{"formula": "rock-salt NaBr", "sg": "Fm-3m", "case": "+1.5% biaxial strain in the (001) plane", "xc": "PET-OMat-S (machine-learned potential)", "strain-induced change in total energy [meV/atom]": 1.564, "average in-plane normal stress (+ tensile, − compressive) [GPa]": 0.574}
{"formula": "SrHf5 intermetallic", "sg": "P2/m", "case": "+2.25% uniaxial strain along [010]", "xc": "PET-OMAD-S (machine-learned potential)", "strain-induced change in total energy [meV/atom]": 3.330, "uniaxial tensile stress (negative in compression) [GPa]": 1.929}
{"formula": "ordered Sn0.875Si0.125", "sg": "P3m1", "case": "-0.75% biaxial strain in the (0001) plane", "xc": "SCAN", "strain-induced change in total energy [meV/atom]": 1.267, "average in-plane normal stress (+ tensile, − compressive) [GPa]": -0.813}
{"formula": "ordered InP0.5As0.5", "sg": "P-4m2", "case": "+1.2% biaxial strain in the (001) plane", "xc": "DFT-PBEsol", "strain-induced change in total energy [meV/atom]": 1.795, "average in-plane normal stress (+ tensile, − compressive) [GPa]": 0.884}
{"formula": "scandium telluride (ScTe)", "sg": "P6_3/mmc", "case": "+3% uniaxial strain along [0001], other dimensions held", "xc": "AM05", "strain-induced change in total energy [meV/atom]": 6.704, "uniaxial tensile stress (negative in compression) [GPa]": 2.833}
{"formula": "MgZnGe2O6", "sg": "R3", "case": "+4.5% biaxial strain in the (0001) plane", "xc": "rigid-ion Morse (force field)", "strain-induced change in total energy [meV/atom]": 54.76, "average in-plane normal stress (+ tensile, − compressive) [GPa]": 18.64}
{"formula": "sodium niobium oxide (NaNbO3)", "sg": "R3m", "case": "+2.4% biaxial strain in the (0001) plane", "xc": "DFT-PBEsol", "strain-induced change in total energy [meV/atom]": 11.20, "average in-plane normal stress (+ tensile, − compressive) [GPa]": 6.215}
{"formula": "Cd4SeTe3", "sg": "R3m", "case": "+3% biaxial strain in the (10-10) plane", "xc": "DFT-PBEsol", "strain-induced change in total energy [meV/atom]": 10.76, "average in-plane normal stress (+ tensile, − compressive) [GPa]": 1.823}
{"formula": "MgPbO2", "sg": "P4/nmm", "case": "-0.8% uniaxial strain along [001]", "xc": "DFT-PBEsol", "strain-induced change in total energy [meV/atom]": 0.234, "uniaxial tensile stress (negative in compression) [GPa]": -0.185}
{"formula": "Sn5SSe2Te2", "sg": "Imm2", "case": "+3% biaxial strain in the (100) plane, other dimensions held", "xc": "DFT-PBEsol", "strain-induced change in total energy [meV/atom]": 13.98, "average in-plane normal stress (+ tensile, − compressive) [GPa]": 2.474}
{"formula": "NaCl-type LiH", "case": "-3.6% biaxial strain in the (111) plane", "xc": "DFT-PBEsol", "strain-induced change in total energy [meV/atom]": 7.221, "average in-plane normal stress (+ tensile, − compressive) [GPa]": -4.377}
{"formula": "Ge4SSe2Te", "sg": "Pm", "case": "+2% uniaxial strain along [100], other dimensions held", "xc": "rev-vdW-DF2", "strain-induced change in total energy [meV/atom]": 0.906, "uniaxial tensile stress (negative in compression) [GPa]": 0.682}